La3Au2Sn2 (C2/m) by r²SCAN => C44 37.6 GPa, C55 25.4 GPa, C66 23.5 GPa, C15 1.6 GPa, C25 6.7 GPa, C35 14.2 GPa
ordered Na0.5Li0.5BaBr3 (P2_1/c) by r2SCAN + spin-orbit coupling => magnitude of the valence-band spin splitting 0.00 meV, valence-band linear Rashba/Dresselhaus spin-splitting coefficient 0.00 eV Å, conduction band spin-splitting energy 0.00 meV, spin-splitting coefficient α for conduction electrons 0.00 eV Å
Ni2F5 (C2/m) by r2SCAN+U => D(E_F) 0.15 per eV per atom
C15H15F3N4O2 (P-1) by HSE06 => calculated smallest direct gap 3.37 eV, calculated E_gap with SO coupling 3.35 eV
Fr3RhF6 (Fm-3m) by r²SCAN => calculated smallest direct gap 2.82 eV, calculated E_gap with SO coupling 2.70 eV, calculated lowest direct energy gap with spin–orbit effects 2.70 eV
C10H8I2N2O2Pb (C2/c) by r2SCAN+rVV10 => CBM effective mass 9.60 mₑ
Sr4Ca4Mn5Fe3O24 (P1) by r2SCAN+U => D(E_F) 0.072 per eV per atom
CaLa2Mg6 (P6/mmm) by r²SCAN => number of interstitial electrons per formula unit 0.56
Ba2Eu2ZnPtO8 (Pnma) by r²SCAN => absolute difference between majority- and minority-spin VBM energies 0.14 eV, opposite-spin conduction band edge above the CBM 2.18 eV
Cu13P2 (P-1) by r²SCAN => average QTAIM charge of Cu 0.09 e, average QTAIM charge of P -0.59 e
Ba6Au3N2 (I4/mmm) by r²SCAN => average Bader volume of Ba 30.8 Å³, average Bader volume of Au 47.3 Å³, average Bader volume of N 21.7 Å³
MgScO(BO3) (Pmc2_1) by r2SCAN shifted to the HSE06 gap => lowest photon energy with direct absorption coefficient α_dir ≥ 1 μm⁻¹ 6.36 eV, calculated absorption edge offset above E_g 1.06 eV, lowest photon energy with direct absorption coefficient α_dir ≥ 10 μm⁻¹ 6.59 eV, 589 nm absorption coefficient due to k-conserving transitions 0.00 per μm, η_max of an ideal 0.5 μm thick solar cell (direct transitions only) 0.0 %
K4PaPu3O12 (I4/mmm) by r2SCAN shifted to the HSE06 gap => RI (long-wavelength limit) 2.11, ion-clamped dielectric constant 4.46, index of refraction n for 589 nm light 2.23, optical anisotropy Δn in the long-wavelength limit 0.086, optical anisotropy Δn (589 nm) 0.210, lowest photon energy with direct absorption coefficient α_dir ≥ 1 μm⁻¹ 2.75 eV
Ba2MgScSe5 (Cmc2_1) by r2SCAN+rVV10 => product of resistivity and electron mean free path along the least favourable axis 69.2 ×10⁻¹⁶ Ω m²
ScCoSn (Pnma) by r²SCAN => per-atom electron population of the occupied Sn(5p) states 3.3, centroid of the occupied Sn 5p PDOS (E_F = 0) -2.93 eV
Y2Ni3RuGa4 (P-4m2) by r²SCAN => volume per atom 16.4 Å³/atom
TaAg2Au8 (Immm) by r²SCAN => spectral reflectance R(λ) at 450 nm 62 %, spectral reflectance R(λ) at 550 nm 62 %, spectral reflectance R(λ) at 633 nm 60 %, spectral reflectance R(λ) at 650 nm 60 %
UAuSb2 (P4/nmm) by r²SCAN => Drude plasma frequency 3.55 eV, rms Fermi velocity ⟨v_F²⟩^(1/2) 6.01 ×10⁵ m/s, ρ_0λ product 32.3 ×10⁻¹⁶ Ω m², smallest principal plasma frequency 1.53 eV, maximum Drude plasma frequency 4.21 eV, ρλ product along the best axis 25.5 ×10⁻¹⁶ Ω m²
Na2PuF8 (I4/mmm) by r²SCAN => calculated bandgap energy 0.76 eV
Ba2FeScAsO3 (P4/nmm) by r²SCAN => bulk modulus B 84 GPa
CrB-type ZrPd by r²SCAN => bulk modulus B 147 GPa
LaNiBC (P4/nmm) by r²SCAN => average imaginary part of the interband relative permittivity (800–2500 nm) 22
2H-CuGaO2 by r²SCAN => hole effective mass in the ab plane 2.4 mₑ, effective mass of holes in the c direction 5.8 mₑ
LaZn3 (R-3m) by r²SCAN => volume per atom 19.4 Å³/atom
HoErO2(CN2) (P3m1) by r²SCAN => electron density-of-states effective mass 0.72 mₑ, conduction band effective density of states N_c at 300 K 1.5e+19 per cm³, CB1–CB2 separation 1.21 eV, effective mass of a hole (m*_h) 2.9 mₑ, density-of-states mass m_d* for holes 7.9 mₑ, effective valence band density of states (300 K) 5.6e+20 per cm³
La2MgAu4Sn3 (P-4m2) by r²SCAN => interband part of Im ε(ω) at a photon energy of 3 eV 13, interband part of Im ε(ω) at a photon energy of 5 eV 7.0
Ba2CoTiO6 (C2/m) by r2SCAN+U => C46 -11.1 GPa
HgIn2ThBr6 (P1) by r2SCAN+rVV10 => per-atom electron population of the occupied Th(5f) states 0.6, centroid of the occupied Th 5f PDOS (E_F = 0) -3.24 eV, per-atom electron population of the occupied Br(4p) states 5.3, centroid of the occupied Br 4p PDOS (E_F = 0) -3.68 eV
K3Cd2ZnF9 (P-3m1) by r²SCAN => volume per atom 15.5 Å³/atom
Y2Fe2Ni15 (R-3m) by r²SCAN => ΔE_f -0.19 eV per atom
LuTa3O9 (P2_1/m) by HSE06 => calculated bandgap energy 4.98 eV
Y2Pd4InSn3 (P-4m2) by r²SCAN => ε_1 at 633 nm -5.5, imaginary part of the dielectric constant at a wavelength of 633 nm 11